DFT results

| compound | symmetry | case | functional | result |
|---|---|---|---|---|
| LiSn2As3(010) surface | Cc, monoclinic | - | DFT (r2SCAN) | adsorption energy of C by r2SCAN 3.64 eV |
| TbPd5In2(114) surface | I4/mmm, tetragonal | - | DFT (r2SCAN) | adsorption energy of C by r2SCAN 2.725 eV; adsorption energy of CH3 by r2SCAN 0.50 eV; adsorption energy of C less that of CH3 by r2SCAN 2.22 eV |
| Rh5B2 | C2/c, monoclinic | - | DFT (r2SCAN) | adsorption energy of C by r2SCAN 1.41 eV |
| Co4Al3Ge(11-20) surface | R-3m, rhombohedral | - | DFT (r2SCAN) | adsorption energy of C by r2SCAN 2.274 eV; adsorption energy of CH3 by r2SCAN 0.66 eV; adsorption energy of C less that of CH3 by r2SCAN 1.61 eV |
| NiB | Cmcm | (010) surface, slab: large | DFT (r2SCAN) | adsorption energy of C by r2SCAN 3.15 eV; adsorption energy of O by r2SCAN 0.16 eV; adsorption energy of C less that of O by r2SCAN 2.99 eV |
| Co4Ga3Sn(0001) surface | R-3m, rhombohedral | slab: large | DFT (r2SCAN) | adsorption energy of C by r2SCAN 2.296 eV |
| Li3Pd2Ga(001) surface | I41/amd, tetragonal | - | DFT (r2SCAN) | adsorption energy of C by r2SCAN 3.285 eV; adsorption energy of CH3 by r2SCAN 0.72 eV; adsorption energy of C less that of CH3 by r2SCAN 2.56 eV |
| L12 Pt3Sn(111) surface | - | - | DFT (r2SCAN) | adsorption energy of C by r2SCAN 2.512 eV; adsorption energy of CH3 by r2SCAN 0.40 eV; adsorption energy of C less that of CH3 by r2SCAN 2.12 eV |